Calculated properties

Compound & Space group & System & Theory & Remark & Result \\
\hline
Cu$_7$Si & Fm$\bar{3}$m, No. 225 & -1% [110] uniaxial strain & HSE06 & - & lowest optical phonon at the zone centre (negative if imaginary) 78.73 cm⁻¹ \\
H$_6$O$_2$ICl & R3m, No. 160 & - & r2SCAN+D3(BJ) & doubtful: two programs disagree under rVV10 & hole mass (harmonic mean over directions) 2.032 m_e \\